First-principles data

r2SCAN+rVV10 run on short-circuited Ir(110)/Hf0.5Zr0.5O2(001)/Ir(110) capacitor with a polar Pca2_1 film, cation-ordered monodomain film of 8 cation layers, fcc Ir electrodes strained to the film lattice, sharp interfaces, P relative to cubic fluorite, layer index increasing along P (remark: not checked against measurements) finished: plane-resolved DOS at E = EF in cation plane no. 7 = 0.0050 per eV per cation, plane-resolved DOS at E = EF in cation plane no. 8 = 0.092 per eV per cation
r2SCAN+rVV10 run on a shorted capacitor of polar (Pca21) Hf0.5Zr0.5O2 (001) between Ag(111) electrodes, 8 cation planes thick, ordered alloy, fcc Ag strained to fit the film, abrupt single-domain model, polarization counted from cubic fluorite, planes counted from the interface that the polarization points away from (remark: not checked against measurements) finished: plane-resolved DOS at E = EF in cation plane no. 7 = 0.0043 per eV per cation, plane-resolved DOS at E = EF in cation plane no. 8 = 0.081 per eV per cation